First-principles data

| formula | symmetry | case | functional | remark | result |
|---|---|---|---|---|---|
| bare AlN(10-10) | - | ordered monolayer of the thiol C6H5F9S (R-SH → RS* + H*, R = 1H,1H,2H,2H-perfluorohexyl, H* on a surface anion), 2.59 molecules per nm², 2 per cell | r2SCAN+rVV10 on rev-vdW-DF2 geometries | this kind of calculation missed its lab check; such changes were mostly too negative | work function change upon coating (vacuum level shift, no band bending) 0.15 eV |
| RhCl(CO)* → RhCl* + CO* on the (110) face of RhAl, Al/Rh-terminated, with 4.0 Cl nm⁻² preadsorbed | - | 1.01 nm² surface supercell | harmonic transition-state theory on r2SCAN+rVV10//rev-vdW-DF2 | the same calculation in rev-vdW-DF2 missed its lab check on clean surfaces' barriers; the barrier may be too high, as the path starts above the reactants' lowest state | log10 of the reverse rate constant in s⁻¹ at 300 °C, per site at unit coverages 9.3 |
| a-Ga₂O₃ | - | Ga atom (with a share of the trapped electrons; neighbours O at 1.89, 1.91 and 2.00 Å; nearest metal Ga at 2.46 Å; 2.48 Å from the defect) at interstitial H (charge -1; as a hydroxyl; nearest metals Ga at 2.5 Å, Ga at 2.6 Å, Ga at 3.1 Å, Ga at 3.1 Å and Ga at 3.2 Å) | r²SCAN | such values missed their lab check; a learned potential made the glass; metals trap two of the electrons; includes a lasting rearrangement of the glass | ⁷¹Ga quadrupole coupling constant (C_Q) 30.6 MHz; electric field gradient asymmetry parameter 0.48 |
| clean hexagonal La₂O₃(0001) | - | surface O atom (bonded to 4 La; 1.0 Å below the adsorbate-free surface's top heavy atom) beside reacted acetylacetone (enol) (split into C5H7O2 (on La) and H (on O)), surface coverage 0.83 nm⁻² | HSE06 ΔSCF on r2SCAN+rVV10 geometries | its lab check passed, but had no case like this; other products may be lower; a little less sure, as it converged slowly | O 1s core ionization energy (relative to the vacuum level of the surface with no adsorbate, calibrated using one experimental peak) 532.97 eV |
| low-cristobalite SiO₂(101) (single-silanol coverage: 4.9 nm⁻²) | - | band of the Si-O stretch of OH bonded to Hf and Si (one mode per cell) at the reacting site before the step O-HfI3* + H2O → O-HfI2(OH)* + HI (earlier: HfI4 binds at O-H and loses I as HI), 1.6 nm² supercell | rev-vdW-DF2 | not checked against measurements; less sure, as it couples to atoms that were held | IR band intensity per simulation cell (electric field along the surface normal) 41 km/mol |
| Re | P63/mmc | free-standing 0.42 nm thick (10-11) film, 4 atomic layers, both faces Re-terminated and cut 0.35 Å above the next layer, 300 K, current along [1-210] | PBEsol on rescaled r2SCAN geometries | not checked against measurements | ballistic conductance per unit width G/W 7.92 G₀/nm; area-normalized ballistic conductance 1.46 ×10¹⁵ S/m²; ballistic conductance per unit area relative to bulk 1.26; σ/σ_bulk (same constant τ) 0.876 |
| β-Si₃N₄(0001) terminated with 6.0 NH₂ and 6.0 NH groups per nm² | - | reaction N-H* + N-SiHCl2* → (N)2SiHCl* + HCl (later ligand exchange; following N-H* + SiHCl3 → N-SiHCl2* + HCl; the grafted Si is bonded to one NH of the surface), surface cell area 1.50 nm² | HSE06-D3(BJ)//r2SCAN+rVV10 | r2SCAN+rVV10 missed its lab check on barriers; a higher saddle may lie on the way; the path ends above the lowest product, and the step's own rise may be far lower; the saddle covers only a later part of the step | overall barrier height, largest energy difference between any state and a later, higher one, counting desorption 1.81 eV |
| amorphous In-Ga-Zn-O (In:Ga:Zn = 3:2:1) | - | O atom (bonded to 1 In and 2 Ga; to 2 In and 2 Ga without the defect; 2.20 Å from the defect) at interstitial H (charge -1; as a hydroxyl; nearest metals Zn at 2.4 Å, Zn at 2.6 Å, Ga at 2.7 Å, In at 2.7 Å and In at 3.0 Å) | HSE06 on r2SCAN geometries | such values missed their lab check; a learned potential made the glass; metals trap two of the electrons, and in HSE06 such forms are almost never as stable as charge +1; includes a lasting rearrangement of the glass | electric quadrupole coupling constant C_Q of the O-17 nucleus 4.50 MHz |
| Ge | Fd-3m, cubic | interstitial Cr atom at a coherent twin interface on the (111) plane, defect charge of +1 | r2SCAN (VASP) | not checked against measurements | E_seg at the most favorable fault site, negative for attraction to the fault -0.071 eV |
| amorphous In-Ga-Zn-O (In:Ga:Zn = 2:3:1) | - | Ga atom (bonded to 4 O at 1.83 to 1.88 Å) (the higher in coupling of 2 such), quenched, defect-free, sample ID 5 | r2SCAN with semicore states | such values missed their lab check; a learned potential made the glass | ⁷¹Ga quadrupole coupling constant (C_Q) 13.0 MHz |
| Ni | Fm-3m, cubic | freestanding nanowire (growth direction [110], diameter 0.99 nm), 18 atoms/cell, 300 K, I ∥ wire axis | RPBE on rescaled PBEsol geometries | not checked against measurements | ballistic conductance 14.7 G₀; area-normalized ballistic conductance 1.42 ×10¹⁵ S/m²; ballistic conductance per unit area relative to bulk 0.814; σ/σ_bulk (same constant τ) 0.833; relative contribution of the majority spin channel to the total ballistic conductance 41 % |
| 4H-SiC | - | Rhᵢ defect, 4H polytype, charge +2, spin 1/2, about Cs symmetry, nucleus: Si with 4 C at 1.86 to 1.88 Å, 4.05 Å from the atom with the most spin | HSE | the isotropic part lacks core polarization | smallest-magnitude principal value of the ²⁹Si hyperfine tensor -48.9 MHz; middle principal silicon-29 HFC value by magnitude -49.1 MHz; largest-magnitude principal value of the ²⁹Si hyperfine tensor -72.2 MHz |
| θ-Al2O3 | C2/m | vacancy of Al next to interstitial H, charge -2, Cs symmetry, atom: the defect's H, with 1 O as neighbours | r²SCAN | - | highest single-atom vibrational wavenumber with all other atoms frozen 3576 1/cm; single-atom vibrational frequency along the axis of intermediate stiffness with all other atoms frozen 888 1/cm; Einstein-oscillator wavenumber ν̃_E for one atom vibrating along its axis of smallest force constant in an otherwise rigid lattice 588 1/cm |
| amorphous In-Ga-Zn oxide (In:Ga:Zn = 2:1:3) | - | In atom (bonded to 6 O at 2.15 to 2.37 Å), defect-free, quenched sample 5 | LAK on r2SCAN geometries | such values missed their lab check, which had only other elements; a learned potential made the glass | QCC C_Q for In-115 77 MHz |
| α-SnO | P4/nmm | N on O's site next to a vacancy of O, charge +1, C1 symmetry | RPBE at r2SCAN's lattice | - | average distance between the defect N atom and 2 neighboring Sn atoms 2.158 angstrom |
| monoclinic ZrO₂ | - | Tc_Zr defect, spin-polarized, total moment 1 μB at charge state -4 and 0 μB at charge state -5 | DD-r2SCAN | one charge is never the lowest (negative U); the host also self-traps holes; such values missed their lab check | vertical photoluminescence energy for hole capture at charge -5 4.47 eV |